Simulation summary

a-In-Zn-O (cation ratio In:Zn = 1:3), Zn atom (bonded to 3 O; to 4 O without the defect; 2.19 Å from the defect) at an O vacancy (charge 0; the missing O was bonded to 4 Zn; nearest metals Zn at 1.5 Å, Zn at 1.9 Å, Zn at 2.2 Å, Zn at 2.3 Å and Zn at 3.3 Å) | LAK on r²SCAN geometries (remark: such values missed their lab check; a learned potential made the glass; includes a lasting rearrangement of the glass) | C_Q (e²qQ/h) of ⁶⁷Zn: -15.0 MHz
AlPd [P2₁3], (110) face, outer planes as cut: AlPd/Pd/Pd/AlPd at depths of 0.0/0.7/1.0/1.7 Å | optB88-vdW//rev-vdW-DF2 (remark: not checked against measurements) | work function φ: 4.70 eV
H at the Cu/β-Si₃N₄ coincidence phase boundary, (111) plane of Cu against (0001) plane of β-Si₃N₄, 1 solute per 0.50 nm², 9:1 surface unit cell match, twist angle 0°, Si₃N₄ strain -0.3% and -0.3% | RPBE (remark: the same calculation in r2SCAN missed its lab check; an idealized interface, with no sites tried inside the Si3N4; the fracture surfaces are metastable; the conductor would break within itself first) | solute-induced change in the work of separation per solute atom in the Rice-Wang model, solute on the Cu side after fracture (negative = embrittling): -0.28 eV
gaseous TaMe5⁻, doublet, anion of: pentamethyltantalum | ωB97X-D3(BJ) | Hirshfeld charge q(Ta): 0.52 e | lowest net Hirshfeld charge of an individual CH₃ ligand: -0.34 e | most positive Hirshfeld ligand charge q(CH3): -0.25 e | integrated spin density on the Ta atom (Hirshfeld partitioning): 0.80 | lowest integrated Hirshfeld spin density on a single CH3 ligand: 0.03 | highest Hirshfeld spin population on one methyl ligand: 0.05